First-principles data

crystal; space group; system; functional; remark; E_f [eV]
AuAg2Sn; P4/mmm; neutral Ag-on-Au antisite, 32-atom cell, from the pure elements; vdW-DF-cx; doubtful: it includes the strain energy of another functional's geometry; 0.18
CsMg4PAs2; P4/mmm; neutral Cs self-interstitial, 32-atom supercell, referenced to the pure elements; PET-OMat-S (machine-learned potential); doubtful; 2.58
TaTe5; Cmcm; neutral Te vacancy (6-fold site), 36-atom cell, Ta-rich; r²SCAN+SOC; doubtful: it includes the strain energy of another functional's geometry; -0.06
Zr4Bi3; I-43d; neutral Zr self-interstitial, 28-atom supercell, Zr-rich conditions; HSE06 hybrid DFT; doubtful: it includes the strain energy of another functional's geometry; 2.41
Ca3YAu4; Im-3m; neutral vacant Ca site, 32-atom supercell, referenced to the pure elements; r²SCAN+rVV10; -; 2.37
Nb2In; I4/mmm; neutral vacant Nb site, 27-atom supercell, Nb-rich conditions; SG4; doubtful: it includes the strain energy of another functional's geometry; 2.50
MgScAlO4; Imma; neutral Sc vacancy, 28-atom cell, from the pure elements; DFT (PBEsol); -; 13.00
ordered Ge0.4Si0.6; Cm; neutral vacant Ge site (site 3 of 4), 30-atom supercell, Ge-rich conditions; r2SCAN meta-GGA; -; 3.83
Sc2Pd2Pb; P4/mbm; neutral vacant Pb site, 30-atom supercell, referenced to the pure elements; r²SCAN+SOC; doubtful: it includes the strain energy of another functional's geometry; 2.13
La3CoAl3Sn2; P31m; neutral Sn-on-Al antisite defect, 27-atom supercell, referenced to the pure elements; DFT-LDA; doubtful: it includes the strain energy of another functional's geometry; -0.21
VSnPtS6; Cm; neutral S vacancy (next to 2 Sn and 1 V), 27-atom cell, from the pure elements; r²SCAN+D3(BJ); doubtful: it includes the strain energy of another functional's geometry; 1.04
Au3Zn13; Amm2; neutral N in an interstitial position, 32-atom supercell, Zn-rich conditions; DFT (PBEsol); doubtful; 1.03
Sc6Sb5Se; C2/m; neutral Sb vacancy (site 1 of 3), 36-atom cell, from the pure elements; DFT (PBEsol); -; 3.04
SrCaPI; R3m; neutral vacant Sr site, 28-atom supercell, referenced to the pure elements; PET-OMat-S (machine-learned potential); -; 4.55
YSc5InN7; R3m; neutral vacant Sc site (site 4 of 5), 42-atom supercell, referenced to the pure elements; PET-OMat-S (machine-learned potential); -; 8.99
SnGeSSe3; C2/m; neutral vacant Se site (site 3 of 3), 24-atom supercell, referenced to the pure elements; HSE06+D3(BJ); doubtful: it includes the strain energy of another functional's geometry; 1.03
Ge2Si3C3; Amm2; neutral Si-on-C antisite (site 2 of 2), 32-atom cell, from the pure elements; SOGGA; doubtful: it includes the strain energy of another functional's geometry; 0.26
ordered HgS0.25Se0.75; Pmm2; neutral vacant Hg site (next to 1 S and 3 Se), 32-atom supercell, referenced to the pure elements; DFT (PBEsol); doubtful; 1.84
Po2Bi2Se; R-3m; neutral Po-on-Se antisite defect, 35-atom supercell, referenced to the pure elements; HSE06+D3(BJ); doubtful: it includes the strain energy of another functional's geometry; 0.81
Ag9In2Bi; P4/mmm; neutral In self-interstitial, 24-atom supercell, referenced to the pure elements; r²SCAN+SOC; doubtful: it includes the strain energy of another functional's geometry; 1.78
LaScO3; P21/m; neutral La-on-Sc antisite defect, 30-atom supercell, referenced to the pure elements; SevenNet-0+D3(BJ) (machine-learned potential); -; 0.92
Ca2Pt3AlGe4; P-4m2; neutral vacant Ca site, 30-atom supercell, referenced to the pure elements; r2SCAN meta-GGA; doubtful; 3.71
GeSi11; R3; neutral H in an interstitial position, 48-atom supercell, Si-rich conditions; DFT (PBEsol); -; 1.44
InGa3P3As; Amm2; neutral H in an interstitial position, 32-atom supercell, referenced to the pure elements; r2SCAN meta-GGA; -; 1.95